compound & system & theory & remark & energy relative to the wurtzite film [meV per formula unit] \\
\hline
layered hexagonal Al0.75Sc0.25N with Si donors on 6.25% of the cation sublattice and compensating metal-site vacancies on 2.08% of it, flat layers imposed & in-plane lattice fixed to that of wurtzite (0001) at +1% biaxial strain, one Al32Sc12Si3N48 special quasirandom structure & r²SCAN+rVV10 & not checked against measurements & 224.9 \\